Simulation summary

- cubic O3SrTi (No. 221), substitutional zirconium impurity at the titanium site (Zr(Ti)), site fraction 1/7: DFT (r2SCAN) unit cell dimension a 3.948 Å, doped-site bond distance d_avg, averaged over the 6 nearest neighbours 2.056 Å, ΔV_atom/V_atom 2.679 %
- Ti2CrN3 (P-3m1), Sn substituting for Cr, 1 in 4: DFT (PBEsol) unit cell dimension a 2.997 Å, unit cell dimension c 7.248 Å, doped-site bond distance d_avg, averaged over the 6 nearest neighbours 2.135 Å, ΔV_atom/V_atom 4.534 %